{"compound": "AgW/a-HfSiO4 interface", "method": "DFT-r2SCAN", "remark": "a learned potential made the glass; this method failed a lab check: effective work function on HfO₂", "effective gate work function φm,eff [eV]": 4.211}